Compound & Space group & Case & expt. & Functional & Remark & Result \\
\hline
HfLa$_2$N$_2$S$_2$ & P$\bar{6}$m2, No. 187 & - & - & DFT-PBE & - & formation enthalpy -1.41 eV/atom \\
SnGe$_2$N$_4$ & P2$_1$/m, No. 11 & -1% biaxial strain in the (100) plane & - & DFT (r2SCAN) & - & lattice parameter along the a axis 8.310 Å; b 3.159 Å; length of lattice vector c 8.261 Å; density ρ 5.581 g/cc; average nearest-neighbor distance 1.859 Å; distance from nitrogen to the closest atom in its first coordination shell 1.828 Å \\
Zn$_3$MgHg$_2$Se$_6$ & Cm, No. 8 & - & - & DFT-PBE & - & m$_e$* 0.06 m0 \\
chromium vanadate-III & - & - & ordered moment = 2.1 μB (CrVO4 type, for Cr, neutron diffraction) & AM05 & not the ground state & maximum local spin moment 2.297 Bohr magnetons \\
TiV2NbO8 & Immm & - & - & RPBE & - & magnetic moment 0.25 μB per atom \\
Sn$_2$PbBaO$_6$ & Amm2, No. 38 & +3% biaxial strain in the (001) plane & - & HSE06@PBE & - & calculated smallest direct gap 2.174 eV \\
cubic double perovskite Sr$_2$MgTeO$_6$ & Fm$\bar{3}$m, No. 225 & - & - & MACE-MPA-0 (machine-learned potential) & - & atomic volume 12.9 Å^3/atom \\
Hg2SbBr & R3m & on the lattice of Hg2AsBr & - & DFT (LDA) & - & DOS within ~0.2 eV of E$_F$ 0.169 states/eV per atom; ⟨v$_F$⟩ 5.537 10⁵ m/s \\
GeBi$_2$Te$_4$ & - & two-dimensional (2D) nanosheet & - & DFT (r2SCAN) & doubtful & ionisation energy 5.35 eV \\
Ga$_7$PAs$_6$ & R3m, No. 160 & - & - & PET-MAD-S 1.6 (machine-learned potential) & - & atomic volume 22.4 Å^3/atom \\
SnGeSi2O8 & I-4m2 & - & - & mBJ & - & calculated smallest direct gap 3.261 eV \\
BiSbTe3 & - & sheet, +0.8% biaxial strain in its plane & - & PBE+rVV10L & - & calculated bandgap 0.74 eV \\